Simulation summary

gas-phase reaction ZnH(NiPr2) → ZnH(NHiPr) + propene
functional: transition-state theory on ωB97M(2)//PBE0-D3(BJ)
remark: not checked against measurements
base-10 logarithm of the high-pressure limiting rate constant (in s⁻¹) at 200 °C: -16.3
base-10 logarithm of the high-pressure limiting rate constant (in s⁻¹) at 300 °C: -11.1
base-10 logarithm of the high-pressure limiting rate constant (in s⁻¹) at 400 °C: -7.4

gas-phase reaction Hf(NEt2)4 → HfH(NEt2)3 + EtN=CHMe
functional: transition-state theory on ωB97M(2)//PBE0-D3(BJ)
remark: not checked against measurements
base-10 logarithm of the high-pressure limiting rate constant (in s⁻¹) at 200 °C: -6.0
base-10 logarithm of the high-pressure limiting rate constant (in s⁻¹) at 300 °C: -2.7
base-10 logarithm of the high-pressure limiting rate constant (in s⁻¹) at 400 °C: -0.3

the gas-phase reaction BMe2(NEtMe) → BHMe2 + MeN=CHMe
functional: transition-state theory on ωB97M-V//PBE0-D3(BJ)
remark: not checked against measurements
base-10 logarithm of the high-pressure limiting rate constant (in s⁻¹) at 200 °C: -12.9
base-10 logarithm of the high-pressure limiting rate constant (in s⁻¹) at 300 °C: -8.3
base-10 logarithm of the high-pressure limiting rate constant (in s⁻¹) at 400 °C: -5.1

gas-phase reaction AlH2(NMe2) → AlH3 + MeN=CH2
functional: transition-state theory on r2SCAN-D4//PBE0-D3(BJ)
remark: not checked against measurements; the saddle lies below the separated products
base-10 logarithm of the high-pressure limiting rate constant (in s⁻¹) at 200 °C: -3.9
base-10 logarithm of the high-pressure limiting rate constant (in s⁻¹) at 300 °C: -0.1
base-10 logarithm of the high-pressure limiting rate constant (in s⁻¹) at 400 °C: 2.2

the gas-phase reaction W(OEt)5 → WH(OEt)4 + MeCHO
functional: transition-state theory on ωB97M-V//PBE0-D3(BJ)
remark: not checked against measurements; the saddle lies below the separated products
base-10 logarithm of the high-pressure limiting rate constant (in s⁻¹) at 200 °C: -5.3
base-10 logarithm of the high-pressure limiting rate constant (in s⁻¹) at 300 °C: -2.0
base-10 logarithm of the high-pressure limiting rate constant (in s⁻¹) at 400 °C: 0.2

gas-phase reaction Y(iPr)3 → YH(iPr)2 + propene
functional: transition-state theory on ωB97M-V//PBE0-D3(BJ)
remark: not checked against measurements; the saddle lies below the separated products
base-10 logarithm of the high-pressure limiting rate constant (in s⁻¹) at 200 °C: 5.8
base-10 logarithm of the high-pressure limiting rate constant (in s⁻¹) at 300 °C: 7.0
base-10 logarithm of the high-pressure limiting rate constant (in s⁻¹) at 400 °C: 7.9

gas-phase reaction SiH3(StBu) → SiH2 + tBuSH
functional: transition-state theory on ωB97M-V//PBE0-D3(BJ)
remark: not checked against measurements; the saddle lies below the separated products
base-10 logarithm of the high-pressure limiting rate constant (in s⁻¹) at 200 °C: -15.2
base-10 logarithm of the high-pressure limiting rate constant (in s⁻¹) at 300 °C: -10.2
base-10 logarithm of the high-pressure limiting rate constant (in s⁻¹) at 400 °C: -6.7

the gas-phase reaction Sb(NEt2)3 → Sb(NHEt)(NEt2)2 + C2H4
functional: transition-state theory on r2SCAN-D4//PBE0-D3(BJ)
remark: not checked against measurements
base-10 logarithm of the high-pressure limiting rate constant (in s⁻¹) at 200 °C: -14.2
base-10 logarithm of the high-pressure limiting rate constant (in s⁻¹) at 300 °C: -9.4
base-10 logarithm of the high-pressure limiting rate constant (in s⁻¹) at 400 °C: -6.0

gas-phase reaction AsH2(NH2) → AsH + NH3
functional: transition-state theory on PBE0-D3(BJ)
remark: not checked against measurements; the products need a change of spin
base-10 logarithm of the high-pressure limiting rate constant (in s⁻¹) at 200 °C: -7.9
base-10 logarithm of the high-pressure limiting rate constant (in s⁻¹) at 300 °C: -4.2
base-10 logarithm of the high-pressure limiting rate constant (in s⁻¹) at 400 °C: -1.5

gas-phase reaction PH2(NiPr2) → PH + HNiPr2
functional: transition-state theory on CCSD(T)//PBE0-D3(BJ)
remark: not checked against measurements; the products need a change of spin
base-10 logarithm of the high-pressure limiting rate constant (in s⁻¹) at 200 °C: -10.3
base-10 logarithm of the high-pressure limiting rate constant (in s⁻¹) at 300 °C: -6.1
base-10 logarithm of the high-pressure limiting rate constant (in s⁻¹) at 400 °C: -3.2

gas-phase reaction CrO2(OiPr)2 → CrO2H(OiPr) + Me2CO
functional: transition-state theory on ωB97M-V//PBE0-D3(BJ)
remark: not checked against measurements
base-10 logarithm of the high-pressure limiting rate constant (in s⁻¹) at 200 °C: -6.4
base-10 logarithm of the high-pressure limiting rate constant (in s⁻¹) at 300 °C: -2.9
base-10 logarithm of the high-pressure limiting rate constant (in s⁻¹) at 400 °C: -0.4

gas-phase reaction GeH3(NiPr2) → GeH2 + HNiPr2
functional: transition-state theory on r2SCAN-D4//PBE0-D3(BJ)
remark: not checked against measurements
base-10 logarithm of the high-pressure limiting rate constant (in s⁻¹) at 200 °C: -8.3
base-10 logarithm of the high-pressure limiting rate constant (in s⁻¹) at 300 °C: -4.5
base-10 logarithm of the high-pressure limiting rate constant (in s⁻¹) at 400 °C: -1.9

gas-phase reaction Si(tBu)(NMe2)3 → SiH(NMe2)3 + Me2C=CH2
functional: transition-state theory on r2SCAN-D4//PBE0-D3(BJ)
remark: not checked against measurements
base-10 logarithm of the high-pressure limiting rate constant (in s⁻¹) at 200 °C: -24.8
base-10 logarithm of the high-pressure limiting rate constant (in s⁻¹) at 300 °C: -18.3
base-10 logarithm of the high-pressure limiting rate constant (in s⁻¹) at 400 °C: -13.7

gas-phase reaction TiHCl3 → TiCl2 + HCl
functional: transition-state theory on PBE0-D3(BJ)
remark: not checked against measurements; the saddle lies below the separated products; the products need a change of spin
base-10 logarithm of the high-pressure limiting rate constant (in s⁻¹) at 200 °C: -8.4
base-10 logarithm of the high-pressure limiting rate constant (in s⁻¹) at 300 °C: -4.4
base-10 logarithm of the high-pressure limiting rate constant (in s⁻¹) at 400 °C: -1.7

gas-phase reaction PH2Me → PH + CH4
functional: transition-state theory on r2SCAN-D4//PBE0-D3(BJ)
remark: not checked against measurements; the program warned about an electronic state; the products need a change of spin
base-10 logarithm of the high-pressure limiting rate constant (in s⁻¹) at 200 °C: -14.7
base-10 logarithm of the high-pressure limiting rate constant (in s⁻¹) at 300 °C: -9.6
base-10 logarithm of the high-pressure limiting rate constant (in s⁻¹) at 400 °C: -6.1

the gas-phase reaction InH2(SiH3) → InH + SiH4
functional: transition-state theory on ωB97M-V//PBE0-D3(BJ)
remark: not checked against measurements
base-10 logarithm of the high-pressure limiting rate constant (in s⁻¹) at 200 °C: -4.6
base-10 logarithm of the high-pressure limiting rate constant (in s⁻¹) at 300 °C: -1.7
base-10 logarithm of the high-pressure limiting rate constant (in s⁻¹) at 400 °C: 0.3